r2SCAN+rVV10 run on vacuum-separated Hf0.5Zr0.5O2 (001) slab containing 6 cation planes and constructed from the tetragonal structure (space group P42/nmc), indexed on a 3.6 × 3.6 × 5.2 Å cell, Hf and Zr in alternate planes, at +1.5% biaxial strain, bare, held to its symmetry (remark: not checked against measurements; keeps its phase only while its symmetry is held) finished: bond length averaged over cation layer 1 as counted from each of the two surfaces = 2.061 angstrom, bond length averaged over cation layer 2 as counted from each of the two surfaces = 2.122 angstrom, bond length averaged over cation layer 3 as counted from each of the two surfaces = 2.143 angstrom